Computed values

Q: What does DFT-PBEsol give for 9R-zinc(II) sulfide?
A: The static relative permittivity is 8.9.
As measured, ZnS (phase not stated) has a static permittivity of 8.3 (bulk value).

Q: What does DFT-PBEsol give for ordered Mg0.25Zn0.25Cd0.5Te in Pm, No. 6 (remark: doubtful: the k-mesh, or the interpolation on it, may be too coarse)?
A: The static relative permittivity is 10.7.

Task: estimate the DFT-PBEsol result for HfScSbO6 in P312, No. 149.
Answer: static relative permittivity 21.0

Q: What does DFT-PBEsol give for M'-yttrium orthotantalate in P2/c, No. 13 ((010)-plane biaxial strain: -1.5%, cell clamped out of plane)?
A: The static relative permittivity is 15.4.

Task: estimate the DFT-PBEsol result for RhAgS2 in R-3m, No. 166 (remark: doubtful).
Answer: static relative permittivity 14.5

Q: What does DFT-PBEsol give for ordered Ba0.5Sr0.5Te in P4/mmm, No. 123?
A: The static relative permittivity is 12.9.

Task: estimate the DFT-PBEsol result for ordered Cd0.25Hg0.25Zn0.5S in Cm, No. 8 (remark: doubtful).
Answer: static relative permittivity 11.5

Task: estimate the DFT (LDA) result for NaKRbFrOBr2 in Imm2, No. 44 (remark: doubtful).
Answer: static relative permittivity 10.0